First-principles data

[DFT (r2SCAN)] WNiP in No. 189: shear modulus = 92 GPa, Young's modulus = 248 GPa
[DFT (PBE)] CeCo3B2 in No. 191: shear modulus = 114 GPa, Young's modulus = 290 GPa